DFT results

Ca2SrTe3 (P-3m1) | PET-OMat-S+D3(BJ) (machine-learned potential) | mean atomic volume: 32.8 Å³ per atom
IrNaF6 (R-3m) | SevenNet-0 (machine-learned potential) | mean atomic volume: 14.4 Å³ per atom
IrTaHf2 (P4/mmm) | optPBE-vdW | mean atomic volume: 18.9 Å³ per atom
CdMgGe2As4 (I-4), under 1 GPa pressure | r²SCAN | mean atomic volume: 24.5 Å³ per atom
Mo3N (P6322) | rev-vdW-DF2 | mean atomic volume: 13.1 Å³ per atom
GaInAl2O6 (P-3m1) | mBEEF | mean atomic volume: 10.2 Å³ per atom
Ta2HfNbC2 (P-1) | vdW-DF2 | mean atomic volume: 15.3 Å³ per atom
Cu2BaGeS3Se (P1) | PET-MAD-S 1.6 (machine-learned potential) | mean atomic volume: 23.0 Å³ per atom